First-principles data

GGA-PBE gives a neutral La-site vacancy (site 7 of 7) in La7RuPdTe2 (Cm) (33-atom cell) (remark: doubtful: the average over energy may be far from the value at the Fermi level itself, and can even change the other way) a density of electronic states g(E) within roughly 0.4 eV on either side of the Fermi level of 0.946 states/eV per atom.